Relaxed structures from a DFT study of Ti(N(CH3)2)3Cp adsorbed on N/Ti-terminated TiN(100)

They can include metastable forms and reference structures, such as a clean host or a free molecule. Learned potentials proposed many of the starting structures, and made any amorphous part.

A slab (C11H23N63Ti61, net moment 0.9 μB), relaxed in rev-vdW-DF2 with the first 60 atoms held:
158
Lattice="12.3329 0 0 -5.8037 10.882 0 0 0 27.5" pbc="T T F"
N 0.01 0 6
Ti 7.627 0.363 6
N 2.912 0.726 6
Ti 10.529 1.088 6
N 5.814 1.451 6
Ti 1.098 1.814 6
N 8.716 2.176 6
Ti 4 2.539 6
N -0.715 2.902 6
Ti 6.902 3.265 6
N 2.186 3.627 6
Ti 9.804 3.99 6
N 5.088 4.353 6
Ti 0.373 4.715 6
N 7.99 5.078 6
Ti 3.275 5.441 6
N -1.441 5.804 6
Ti 6.177 6.167 6
N 1.461 6.529 6
Ti -3.255 6.892 6
N 4.363 7.255 6
Ti -0.353 7.617 6
N 7.265 7.98 6
Ti 2.549 8.343 6
N -2.166 8.706 6
Ti 5.451 9.068 6
N 0.736 9.431 6
Ti -3.98 9.794 6
N 3.637 10.156 6
Ti -1.078 10.519 6
Ti 0.01 0 8.115
N 7.627 0.363 8.115
Ti 2.912 0.726 8.115
N 10.529 1.088 8.115
Ti 5.814 1.451 8.115
N 1.098 1.814 8.115
Ti 8.716 2.176 8.115
N 4 2.539 8.115
Ti -0.715 2.902 8.115
N 6.902 3.265 8.115
Ti 2.186 3.627 8.115
N 9.804 3.99 8.115
Ti 5.088 4.353 8.115
N 0.373 4.715 8.115
Ti 7.99 5.078 8.115
N 3.275 5.441 8.115
Ti -1.441 5.804 8.115
N 6.177 6.167 8.115
Ti 1.461 6.529 8.115
N -3.255 6.892 8.115
Ti 4.363 7.255 8.115
N -0.353 7.617 8.115
Ti 7.265 7.98 8.115
N 2.549 8.343 8.115
Ti -2.166 8.706 8.115
N 5.451 9.068 8.115
Ti 0.736 9.431 8.115
N -3.98 9.794 8.115
Ti 3.637 10.156 8.115
N -1.078 10.519 8.115
Ti 7.645 0.346 10.224
N 2.908 0.729 10.244
Ti 10.514 1.061 10.236
N 5.816 1.452 10.24
Ti 1.097 1.816 10.222
N 8.719 2.174 10.244
Ti 3.994 2.546 10.222
N -0.714 2.9 10.247
Ti 6.906 3.265 10.22
N 2.188 3.636 10.243
Ti 9.813 3.992 10.217
N 5.085 4.357 10.236
Ti 0.388 4.738 10.229
N 7.991 5.081 10.237
Ti 3.266 5.472 10.247
N -1.436 5.806 10.24
Ti 6.16 6.18 10.22
Ti -3.251 6.894 10.223
Ti -0.327 7.607 10.234
N 7.26 7.984 10.235
N -2.163 8.706 10.243
Ti 5.418 9.06 10.245
N 0.739 9.427 10.233
Ti -3.988 9.798 10.221
Ti -1.081 10.522 10.222
N -5.802 10.877 10.249
N 1.467 6.534 10.272
N 4.363 7.253 10.266
Ti 2.567 8.327 10.269
N 3.631 10.145 10.274
Ti 0.006 0.007 12.238
Ti 2.912 0.727 12.239
Ti 5.805 1.465 12.224
Ti 8.72 2.18 12.233
Ti -0.721 2.901 12.232
Ti 2.185 3.622 12.236
Ti 5.096 4.346 12.228
Ti 8.001 5.077 12.221
Ti -1.439 5.812 12.236
Ti 7.275 7.986 12.232
Ti -2.175 8.711 12.231
Ti 0.712 9.437 12.226
N 7.623 0.385 12.33
N 6.202 6.16 12.315
N 10.53 1.092 12.392
N 1.094 1.816 12.395
N 4 2.539 12.396
N 6.906 3.268 12.394
N 9.807 3.99 12.39
N 0.363 4.711 12.356
N 3.282 5.426 12.38
Ti 1.484 6.539 12.419
N -3.251 6.895 12.395
Ti 4.392 7.236 12.387
N -0.363 7.629 12.363
N 2.531 8.336 12.411
N 5.456 9.073 12.376
N -3.981 9.799 12.394
Ti 3.614 10.113 12.398
N -1.08 10.526 12.397
H 1.168 10.534 14.228
H 6.856 7.527 14.473
H 4.395 4.973 14.574
H 6.129 5.41 14.623
H 0.932 4.38 14.662
H -0.657 6.024 14.698
N 4.784 7.059 14.722
N 1.436 6.45 14.763
N 3.153 9.886 14.759
H 9.382 1.092 14.917
H 2.669 4.711 14.927
H -0.274 7.741 14.939
H 5.789 8.926 14.857
C 5.128 5.66 15.023
C 1.719 9.992 15.024
C 5.963 7.864 15.059
H 1.221 8.988 15.096
C 1.656 5.05 15.169
C 0.056 6.725 15.192
H 10.745 0.017 15.269
C 9.656 0.127 15.389
Ti 3.008 7.876 15.549
H 1.481 10.519 15.963
H 5.154 5.438 16.105
H 6.276 7.744 16.112
H 1.496 4.906 16.254
H -0.082 6.56 16.278
H 9.432 0.221 16.469
H 2.836 5.55 17.642
C 2.99 6.624 17.636
H 5.207 6.782 17.576
C 4.24 7.274 17.605
C 4.03 8.669 17.615
H 4.803 9.432 17.578
C 1.982 7.627 17.682
C 2.632 8.889 17.683
H 0.912 7.465 17.762
H 2.142 9.854 17.76
